Computed values

We ran GGA-PBEsol on a phosphorus substitutional on antimony (4-fold site) in Ba2Cu4AsSb3 (C222) (on 1 of 9 sublattice sites) and found that its substitution energy is -0.18 eV. We ran WC on a mercury substitutional on indium in In6GaN7 (R-3) (on 1 of 12 sublattice sites) (remark: doubtful: it includes the strain energy of another functional's geometry) and found that its substitution energy is 2.22 eV. When Ta substituting for Cd in Cu2CdSiSe4 (Pmn21) (1 in 4) is calculated with r²SCAN, the substitution energy is 2.88 eV. When Cs substituting for Sr (3-fold site) in Sr2ZnAsBi (P-1) (1 in 12) is calculated with vdW-DF-cx (remark: doubtful: it includes the strain energy of another functional's geometry), the substitution energy is 2.16 eV. When a copper substitutional on molybdenum in beta-Mn-type Mo3Al2C (on 1 of 12 sublattice sites) is calculated with LDA (remark: doubtful: it includes the strain energy of another functional's geometry), the substitution energy is 0.87 eV. When a gallium substitutional on cadmium in Pb3CdSSe3 (P1) (on 1 of 4 sublattice sites) is calculated with r²SCAN (remark: doubtful: the cells may differ in a second way, such as a distortion that only some of them made, so their differences needn't come from the stated change), the substitution energy is 1.04 eV. When Cu substituting for Rh in Mg6Rh2Pt (P-3m1) (1 in 8) is calculated with LDA (remark: doubtful: it includes the strain energy of another functional's geometry), the substitution energy is 1.25 eV. We ran PET-MAD-S 1.6 (machine-learned potential) on As substituting for Se in BaAg2GeSe4 (I222) (1 in 16) and found that its substitution energy is 1.35 eV. When a palladium substitutional on cobalt (site 2 of 2) in FeCo3Al4 (P4/mmm) (on 1 of 12 sublattice sites) is calculated with GGA-PBEsol, the substitution energy is -0.33 eV. We ran r2SCAN+D3(BJ)-ATM on a carbon substitutional on arsenic in In4P2AsSb (I-4) (on 1 of 5 sublattice sites) and found that its substitution energy is 3.45 eV. We ran PET-OMAD-S (machine-learned potential) on a sulfur substitutional on selenium in Ba4BiSe2 (I4_1/amd) (on 1 of 8 sublattice sites) and found that its substitution energy is -0.11 eV. We ran HSE06+D3(BJ) on an antimony substitutional on tin (next to 5 Se and 1 Te) in ordered SnSe1.5Te0.5 (Pm) (on 1 of 8 sublattice sites) (remark: doubtful: it includes the strain energy of another functional's geometry) and found that its substitution energy is 0.86 eV. We ran HSE on a selenium substitutional on nitrogen in AgBC4N4 (P-43m) (on 1 of 16 sublattice sites) (remark: doubtful: it includes the strain energy of another functional's geometry) and found that its substitution energy is 3.05 eV. We ran r2SCAN+SOC on an indium substitutional on aluminum in Ga5AlSb6 (Pmm2) (on 1 of 4 sublattice sites) (remark: doubtful: it includes the strain energy of another functional's geometry) and found that its substitution energy is 0.13 eV. When a molybdenum substitutional on silicon in hexagonal CrSi2 (on 1 of 18 sublattice sites) is calculated with r²SCAN, the substitution energy is 2.81 eV. When a chlorine substitutional on tellurium in WSTe (P-6m2) (on 1 of 8 sublattice sites) is calculated with rVV10, the substitution energy is -0.91 eV.